First-principles data

Formula & Symmetry & System & Theory & Remark & Result \\
\hline
CdZn2S2Se & I-4m2 & -1% uniaxial strain along [100] & PBEsol & doubtful & average electronic part of the relative permittivity 6.703; direction-averaged n(0) 2.589 \\
ScInN2 & P4/mmm & +1% uniaxial strain along [001] & LDA & - & V/N 12 Å³/atom \\
AlGa2N3 & Cm & - & PBE & - & V/N 11 Å³/atom \\
AlBN2 & P3m1 & -1% biaxial strain in the (0001) plane & PBE & - & directionally averaged hole effective mass (harmonic mean) 0.849 m0 \\